{"formula": "HfTiNbSn", "sg": "P4mm, no. 99", "xc": "GGA-PBEsol", "volume [Å³/atom]": 18.9}
{"formula": "tantalum(V) nitride", "sg": "Cmcm, no. 63", "case": "+3% [001] uniaxial strain", "xc": "GLLB-SC", "hole mass (harmonic mean over directions) [m_e]": 0.649}
{"formula": "PtCdIn", "sg": "P4/nmm, no. 129", "xc": "GGA-PBEsol", "lowest optical phonon at the zone centre (negative if imaginary) [cm⁻¹]": 69.32}
{"formula": "VSn2PtSe8", "sg": "P3m1, no. 156", "case": "+1.6% [0001] uniaxial strain", "xc": "rVV10", "volume [Å³/atom]": 24.5}